{"formula": "Mg6AuZn", "sg": "I4/mmm", "xc": "DFT-r2SCAN", "interband ε2 (0.5 eV)": 50, "interband ε2 (0.75 eV)": 59, "interband ε2 (1 eV)": 65, "interband ε2 (1.25 eV)": 52, "interband ε2 (1.5 eV)": 30, "interband ε2 (2 eV)": 13}